With r2SCAN, we obtain for Ca at the Cu(111)/TiN(111) coincidence interface with N-terminated TiN (substituting at the most open Cu lattice site, areal density one solute per 0.66 nm², 4:3 cell matching, rotation angle 30°, TiN in-plane strains of -2.4% and -2.4%) (remark: not checked against measurements; an idealized interface, with no sites tried inside the TiN; may depend strongly on the coverage; the two sides sheared, so it depends on the coverage) a segregation energy relative to a substitutional site in bulk Cu (negative = favorable segregation) of 0.08 eV.
With rev-vdW-DF2, we obtain for the band of the Si-O stretch of O bonded to Hf and Si (mixed with the umbrella of SiH3 bonded to O; antisymmetric Hf-O stretch of O bonded to Hf and Si; the lower in wavenumber of 2 such; one mode per cell) at the reacting site after the step Hf-O-H* + SiH3(NiPr2) → Hf-O-SiH3* + HNiPr2 (earlier: HfCl4 binds at O-H and loses Cl as HCl, then H2O replaces the grafted group's Cl with OH, releasing HCl (three times)) on hydroxylated (101) face of α-cristobalite SiO$_2$ with 4.9 OH nm⁻² present as single silanols (cell area 1.6 nm²) (remark: the product may have lower forms) an average interatomic distance in the bonds that stretch of 1.636 Å.
Calculations on an O atom (bonded to 1 Ga and 3 Zn; 2.86 Å from the defect) at an O vacancy holding one H (charge +1; as H on metal; the missing O was bonded to 2 Ga and 1 Zn; nearest metals Ga at 1.8 Å, Ga at 1.8 Å, Zn at 2.6 Å, Zn at 3.2 Å and Ga at 3.4 Å) in amorphous In-Ga-Zn oxide (In:Ga:Zn = 1:3:6) with LAK on r2SCAN geometries (remark: such values missed their lab check; a learned potential made the glass; the sign means little, as η is near 1) yield an electric quadrupole coupling constant C_Q of the O-17 nucleus of -3.42 MHz.
With harmonic transition-state theory on optB88-vdW//rev-vdW-DF2, we obtain for the reaction Sc(Me-amd)Cp2* + H* → Sc(Me-amd)(Cp)* + CpH* on Sc/Si-terminated ScSi(010) (axes c < a < b) (Me-amd: N,N'-dimethylacetamidinate) (remark: the same calculation in rev-vdW-DF2 missed its lab check on barriers; an adsorbate's ring lies on the surface, and has nearly left its metal; the path may rise further; only an estimate, as no saddle converged) a 200 °C forward rate constant per site at unit coverages, log10(k/s⁻¹) of -9.8, a 300 °C forward rate constant per site at unit coverages, log10(k/s⁻¹) of -5.8 and a 400 °C forward rate constant per site at unit coverages, log10(k/s⁻¹) of -2.9.
Calculations on a C atom (bonded to 3 H and O) of intact adsorbed Hf(MeCp)2Me(OMe) on hydroxyl-covered monoclinic ZrO$_2$($\bar{1}$11) with a bridging OH density of 4.5 × 10¹⁴ cm⁻² (areal coverage of 0.75 per square nanometer) with HSE06 ΔSCF on r2SCAN+rVV10 geometries (remark: not checked against measurements) yield a core-level C 1s binding-energy shift (relative to C bonded to 3 H and O in gaseous Hf(MeCp)2Me(OMe)) of -0.95 eV.
Calculations on the ligand transfer F* + BCl3 → Cl* + BFCl2, which hands Cl to a top Hf atom (originally bonded to 6 F) on non-crystalline HfOF$_2$ (1.39 nm² surface cell) with rev-vdW-DF2//r2SCAN+rVV10 (remark: r2SCAN+rVV10 missed its lab check on barriers; a lower path may exist; a more strongly bound state lies off this path; one site of one small amorphous model; the barrier may be largely the molecule's release from another site) yield a maximum energy climb along the path through desorption, from any state to a later one of 0.42 eV.
Calculations on the reaction Hf(HCOO)3* + F* → Hf vacancy + HfF(HCOO)3(g) at a top Hf atom (originally bonded to 6 F; already out on the surface, 6.3 Å from its lattice site) on fluorinated m-HfO$_2$($\bar{1}$11), F areal density 18.3 × 10¹⁴ cm⁻² (for a reconstructed variant of the surface, lateral cell area 1.31 nm²) with HSE06-D3(BJ)//r2SCAN+rVV10 (remark: not checked against measurements; includes a rearrangement of the surface; the surface has many rebuilt forms, and lower ones may exist; the surface is metastable, as it has a lower form) yield an E$_{des}$ of the etch product of 3.56 eV.
With HSE06 at r2SCAN's lattice, we obtain for magnesium on the gallium site (Mg$_{Ga}$) in wurtzite GaN (charge -1, C3v symmetry, local vibrational mode: the 2nd highest of 2, in a phonon gap) (remark: its lab check passed, but had no case like this) a vibrational frequency in the harmonic approximation of 366 cm⁻¹.
Calculations on NiAl (Pm-3m) (in tension along [210], other stresses relaxed) with r2SCAN yield a transverse strain along [001] at 1% tensile strain of -0.6 %, a transverse strain along [001] at 2.5% tensile strain of -1.3 %, a transverse strain along [001] at 5% tensile strain of -2.4 %, a transverse strain along [001] at 7.5% tensile strain of -3.5 %, a transverse strain along [001] at 10% tensile strain of -4.6 % and a transverse strain along [001] at 12.5% tensile strain of -5.6 %.
Calculations on an Al atom (in C4H10AlO; bonded to O and C, and to 2 O of the surface) of the adsorbed product of the step O-H* + AlMe2(OiPr) → O-AlMe(OiPr)* + CH4 on (001)-oriented anatase TiO$_2$ after surface hydroxylation (4.7 × 10¹⁴ terminal OH groups/cm²) (areal coverage of 0.78 per square nanometer) with HSE06 ΔSCF on r2SCAN+rVV10 geometries (remark: not checked against measurements; the real surface's full reconstruction is left out; the product may have lower forms) yield an E$_B$(Al 2p3/2) − E$_B$(Al 2p3/2 of gaseous AlMe2(OiPr), site bonded to O and 2 C) of -0.69 eV.
With TASK on r2SCAN+rVV10 geometries, we obtain for a shorted parallel-plate capacitor made of (0001)-oriented WZ Al$_{0.67}$Sc$_{0.33}$N and (111)-oriented, titanium-terminated TiN electrodes (8 cation planes thick, ordered alloy with zigzag chains of the rarer cation, rock-salt TiN strained to fit the film, single domain, with Y in place of all the outermost cations at its top interface, at the top electrode) (remark: the same calculation in r2SCAN+rVV10 missed its lab check; the electrode is strained by up to 5.6%; an interface reacted; carriers spilled into the film in r2SCAN+rVV10, so barriers and fields reflect a pinned band edge, not the interface; includes any change in the interface's bonding) a ferroelectric modulation of the electron barrier height (polarisation away from minus towards the electrode) of -2.04 eV.
With RPBE//r2SCAN+rVV10, we obtain for the ligand transfer O* + GeF4 → O-GeF3* + F*, which hands F to a top Zn atom (originally bonded to 3 O) on ZnO(10$\bar{1}$0) (wurtzite, P6_3mc, bare surface) (1.34 nm² surface cell) (remark: not checked against measurements) a pre-reaction adsorption energy, negative for a bound state of -1.32 eV and a reaction energy referenced to the separated reactants of -0.94 eV.
Calculations on the zirconium-magnesium pair (Zr$_{In}$–Mg$_{In}$) in bixbyite In$_2$O$_3$ (charge +1, spin 1/2, on the In site with 6 O at a mean 2.18 Å and the In site with 6 O at a mean 2.19 Å, about C1 symmetry, nucleus: Mg with 6 O at 2.12 to 2.20 Å, part of the defect, 2.19 Å from the atom with the most spin) with r2SCAN on HSE06 geometries yield a ²⁵Mg NQCC of 5.58 MHz and a Voronoi spin population of the atom of -0.005 electrons.
Calculations on the reaction O(surface) + 2 HCl(g) → 2 Cl(surface) + H2O(g) on initially bare (0001) surface of α-Al$_2$O$_3$ after O → 2 Cl exchange at 2.9 O sites per nm² (1.37 nm² surface cell) with RPA@PBEsol//r2SCAN+rVV10 (remark: not checked against measurements; a rebuilt layer, which a real surface needn't reach) yield a mean reaction energy between zero coverage and this coverage of -1.55 eV.
Calculations on V_In defect in the interface region of Al$_2$O$_3$ on In$_{0.5}$Ga$_{0.5}$As(110) (d = 7.0 Å from interface 2 into In$_{0.5}$Ga$_{0.5}$As, bottom (110) face of In$_{0.5}$Ga$_{0.5}$As facing Al$_2$O$_3$, 4-fold As coordination) with HSE06 (remark: one site in one model; the defect moves or rebonds away from this site; this method missed its lab check) yield an effective correlation energy U_eff at charge state +2 of -0.61 eV, an effective correlation energy U_eff at charge state +1 of 0.98 eV and an effective correlation energy U_eff at charge state 0 of -0.45 eV.
Calculations on Tc on C's site in C (Fd-3m) (net spin 2 μB at charge +1 and 1 μB at charge 0) with DD-r2SCAN (remark: such values missed their lab check) yield a spectral width of the emission at T = 0 K (e⁻ capture, initial q = +1) of 0.15 eV and a luminescence band width at 0 K for capture of a hole by the defect with charge 0 of 0.15 eV.
Calculations on copper diffusing interstitially in Mo$_3$Si (Pm$\bar{3}$n) with r2SCAN yield a copper Bader net charge in the minimum-energy state of -0.87 e, a magnetic moment of the copper atom in the minimum-energy configuration of 0 Bohr magnetons, a relaxation volume in the lowest-energy state of 18.3 Å^3, a shortest Cu-Si distance in the lowest-energy state of 2.05 Å and a shortest Cu-Mo distance in the lowest-energy state of 2.25 Å.
With rev-vdW-DF2 on r2SCAN+rVV10 geometries, we obtain for Sc single atom on defective free-standing 1H-WS$_2$ monolayer with a four-atom vacancy (1 W + 3 neighbouring S) cut from the upper side (remark: the same calculation in r2SCAN+rVV10 missed its lab check) an E$_{sheet}$ + E$_{free}$ atom − E$_{sheet}$+atom at the most stable site of 6.35 eV, a transition-state energy relative to the isolated atom, for passage through the sheet of -5.94 eV, a ΔE$_{min}$ (ref. adatom on pristine sheet) of -4.54 eV and an E$_{TS}$ for penetration vs. adatom on the pristine sheet of -4.13 eV.
Calculations on the magnesium-hafnium pair (Mg$_{Al}$–Hf$_{Al}$) in wurtzite AlN (P6$_3$mc) (minimum-energy configuration at every charge state) with HSEsol (remark: not checked against measurements) yield a min eig(P$_{ij}$), elastic dipole tensor, q = +1, E$_F$ − E$_{VBM}$ = 0 (positive for expansion) of 15.4 eV, an elastic dipole tensor, middle principal component, q = +1, E$_F$ at VBM, positive if the defect expands the lattice of 18.0 eV and a largest principal elastic dipole component, q = +1, Fermi level referenced to and set at the VBM (positive sign for lattice dilation) of 18.2 eV.
With r2SCAN-D4//ωB97X-D3(BJ), we obtain for the gas-phase dissociative electron attachment e⁻ + TeH(NHtBu) → Te(NHtBu)⁻ + H (remark: not checked against measurements) a 0 K thermochemical threshold energy of 0.95 eV.
With LAK on r2SCAN geometries, we obtain for an O atom (bonded to 1 In and 3 Zn; to 1 In and 2 Zn without the defect; 3.52 Å from the defect) at interstitial H (charge -1; as a hydroxyl; nearest metals Zn at 2.2 Å, Zn at 2.4 Å, Zn at 2.5 Å, Zn at 2.5 Å and Zn at 2.6 Å) in amorphous indium-zinc oxide (1:3 In:Zn) (remark: such values missed their lab check; a learned potential made the glass; it may ionize in a larger cell; metals trap two of the electrons, and in HSE06 such forms are almost never as stable as charge +1) an electric quadrupole coupling constant C_Q of the O-17 nucleus of -2.43 MHz.
Calculations on a Zn atom (bonded to 4 O and 1 H; to 5 O without the defect; 1.93 Å from the defect) at an O vacancy with one H 3.9 Å away (charge -1; as H on metal; the missing O was bonded to 2 Ga and 2 Zn; the metals nearest to the vacant site are Ga at 1.4 Å, Ga at 1.7 Å, Ga at 2.1 Å, Ga at 3.0 Å and Ga at 3.6 Å) in amorphous gallium-zinc oxide (5:1 Ga:Zn) with r2SCAN (remark: such values missed their lab check; a learned potential made the glass; metals trap two of the electrons) yield a zinc-67 quadrupolar coupling C_Q of -12.1 MHz and a quadrupolar asymmetry parameter η$_Q$ of 0.79.
Calculations on an O atom (bonded to 3 Ga; 2.57 Å from the defect) at an O vacancy with two H 4.0 and 5.8 Å away (charge +2; as one H on metal and a hydroxyl; the missing O was bonded to 3 Ga; the metals nearest to the vacant site are Ga at 2.1 Å, Ga at 2.2 Å, Ga at 2.6 Å, Ga at 2.8 Å and Ga at 3.0 Å) in amorphous indium-gallium oxide (1:5 In:Ga) with r2SCAN (remark: such values missed their lab check; a learned potential made the glass; includes a lasting rearrangement of the glass) yield an electric quadrupole coupling constant C_Q of the O-17 nucleus of 5.28 MHz and a quadrupolar asymmetry parameter η$_Q$ of 0.50.
With HSE06//r2SCAN+rVV10, we obtain for Cl adsorbed on clean GaAs(110), coverage 3.0 nm⁻² (1.35 nm² surface cell) (remark: a rebuilt layer, which a real surface needn't reach; r2SCAN+rVV10 missed its lab check on level shifts) an E$_v$ of the slab's upper half relative to E$_{vac}$ of -6.24 eV and a vacuum-referenced CBM projected on the upper half of the slab of -4.45 eV.